First-principles data

| crystal | space group | functional | volume [Å³/atom] |
|---|---|---|---|
| MoNb2Te4 | P2_1/m, monoclinic | r²SCAN+rVV10 | 25.9 |
| Cu3VS3 | R-3 | r²SCAN+rVV10 | 15.3 |
| FeInIrS5 | P2/m | HSE06+D3 | 18.7 |
| FeMn2Nb3Si3 | Amm2, orthorhombic | r²SCAN+rVV10 | 14.1 |
| FeMn3Ge3 | P2, monoclinic | DFT-r2SCAN | 14.1 |
| Y2SrBaS5 | Pnma, orthorhombic | DFT-r2SCAN | 26.6 |
| YAlB2O6 | R-3, rhombohedral | DFT-r2SCAN | 9.7 |
| Ti4GeSi7 | P-1 | DFT-r2SCAN | 14.4 |
| Cr5C2Se | P1, triclinic | DFT-r2SCAN | 12.4 |
| BeHgSe2 | I-42d, tetragonal | r²SCAN+rVV10 | 22.0 |
| Ga2Os3Mn3 | P-4m2, tetragonal | DFT-r2SCAN | 13.6 |
| Fe2SrSi2 | I4/mmm, tetragonal | DFT-r2SCAN | 17.3 |